Calculated properties

formula, space group, system, functional, mean outward relaxation of the nearest neighbours around the defect [Å], largest host-atom relaxation distance [Å]
WNb₂CN₂, "Amm2, orthorhombic", "neutral tungsten-site vacancy (V_W), 30-atom supercell", DFT (PBEsol), 0.123, 0.144
ordered Ga₀.₅Al₀.₅P, "P3m1, trigonal", "neutral aluminum-site vacancy (V_Al) (site 1 of 3), 36-atom supercell", DFT (PBEsol), -0.220, 0.221
Zn₂CdMgO₄, "P3m1, trigonal", "neutral magnesium-on-zinc antisite defect (Mg_Zn) (site 2 of 2), 32-atom supercell", DFT (PBEsol), 0.001, 0.025
TaNbTiN3, P3, "neutral Ti vacancy, 36-atom cell", DFT (PBEsol), 0.080, 0.128
ordered Cd₀.₅Zn₀.₅Te, "P3m1, trigonal", "neutral tellurium-site vacancy (V_Te) (next to 1 Cd and 3 Zn), 36-atom supercell", DFT (PBEsol), -0.052, 1.156
GeSb₂S₄, "R3m, rhombohedral", "neutral antimony-on-germanium antisite defect (Sb_Ge), 28-atom supercell", rev-vdW-DF2, 0.043, 0.074
YGaSc4N6, P2/m, "neutral Sc vacancy (site 2 of 2), 24-atom cell", DFT (PBE), 0.113, 0.311
ordered Mg₀.₇₅Cd₀.₂₅Cu₂, "P-4m2, tetragonal", "neutral magnesium-site vacancy (V_Mg) (next to 12 Cu and 4 Mg), 24-atom supercell", r2SCAN meta-GGA, -0.021, 0.227
GeSi2N4, I-42d, "neutral Si vacancy, 28-atom cell", DFT (PBE), 0.109, 0.159
GaAlN2, P3m1, "neutral Ga-on-Al antisite (site 2 of 3), 48-atom cell", DFT (PBE), 0.050, 0.062
SrCu2Ge2, I4/mmm, "neutral Ge vacancy, 25-atom cell", DFT (PBEsol), 0.314, 0.397
ordered ZnS₀.₅Se₀.₅, "P-4m2, tetragonal", "neutral sulfur-site vacancy (V_S), 32-atom supercell", DFT (PBEsol), -0.240, 0.589
hexagonal close-packed iridium, -, "neutral lattice vacancy (V_Ir), 36-atom supercell", r2SCAN meta-GGA, -0.045, 0.055
ordered Ge₂.₅Si₀.₅N₄, "F-43m, cubic", "neutral germanium-site vacancy (V_Ge) (4-fold site), 28-atom supercell", DFT (PBE), 0.234, 0.244
YSi₂TaO₈, "I-4m2, tetragonal", "neutral tantalum-on-silicon antisite defect (Ta_Si) (site 2 of 2), 36-atom supercell", DFT (PBEsol), 0.169, 0.181
ordered Ge₀.₃₁₂₅Si₀.₆₈₇₅, "Pm, monoclinic", "neutral silicon-site vacancy (V_Si) (site 1 of 11), 32-atom supercell", DFT (PBEsol), -0.236, 0.337
ZnMg₂O₃, "C2/m, monoclinic", "neutral oxygen-site vacancy (V_O) (next to 3 Mg and 3 Zn), biaxially strained by -1% in the (11-20) plane ({110} in cubic notation), cell of 24 atoms", DFT (PBEsol), -0.045, 0.177
ordered In₀.₇₅Al₀.₂₅N, "Pm, monoclinic", "neutral aluminum-on-indium antisite defect (Al_In) (site 2 of 3), 32-atom supercell", r2SCAN meta-GGA, -0.219, 0.233
ordered Ge₀.₂₅Si₀.₇₅O₂, "C2, monoclinic", "neutral silicon-site vacancy (V_Si) (site 2 of 2), 24-atom supercell", DFT (PBEsol), -0.240, 0.944
WN, P3m1, "neutral W vacancy, 36-atom cell", r2SCAN meta-GGA, 0.066, 0.304
PtRu₃, "Imm2, orthorhombic", "neutral ruthenium-site vacancy (V_Ru) (next to 3 Pt and 9 Ru), 36-atom supercell", r2SCAN meta-GGA, -0.013, 0.057
GaInO₃, "R32, rhombohedral", "neutral indium-site vacancy (V_In), 40-atom supercell", DFT (PBE), 0.163, 0.414
ordered MoSe₀.₂₅Te₁.₇₅, "Pm, monoclinic", "neutral tellurium-site vacancy (V_Te) (site 6 of 7), 24-atom supercell", rev-vdW-DF2, -0.071, 0.095
MoHfN₂, "P-6m2, hexagonal", "neutral molybdenum-site vacancy (V_Mo), 36-atom supercell", DFT (PBEsol), 0.115, 0.144
TiSiC₂, "P6₃mc, hexagonal", "neutral carbon-site vacancy (V_C) (next to 1 Si and 3 Ti), 32-atom supercell", DFT (PBE), -0.120, 0.171
ordered Ge₀.₈₇₅Si₀.₁₂₅, "Pmm2, orthorhombic", "neutral silicon-site vacancy (V_Si), biaxially strained by +3% in the (100) plane ({110} in cubic notation), cell of 32 atoms", DFT (PBEsol), -0.146, 0.157
Al₄CuPt, "P4/mmm, tetragonal", "neutral platinum-on-copper antisite defect (Pt_Cu), 24-atom supercell", DFT (PBEsol), 0.036, 0.036
ordered W₀.₅Mo₀.₅Al₅, "P312, trigonal", "neutral aluminum-site vacancy (V_Al) (site 3 of 5), 36-atom supercell", r2SCAN meta-GGA, -0.021, 0.130
In2AlGaO6, R3, "neutral Ga-on-In antisite (site 2 of 2), 40-atom cell", DFT (PBEsol), -0.112, 0.163
CoPdTe4, P2/m, "neutral Te vacancy (next to 2 Co and 1 Pd), under -1.6% of biaxial strain in the (001) plane ({10-10} on the underlying hexagonal axes), 24-atom cell", DFT-LDA, 0.087, 0.110
GaIn₃Se₃S, "P3m1, trigonal", "neutral gallium-on-selenium antisite defect (Ga_Se) (site 1 of 3), 32-atom supercell", PBE+D3(BJ), -0.154, 0.154
SnTi₃S₈, "P-3m1, trigonal", "neutral tin-on-sulfur antisite defect (Sn_S) (next to 3 Ti), 36-atom supercell", PBE+D3(BJ), 0.393, 0.394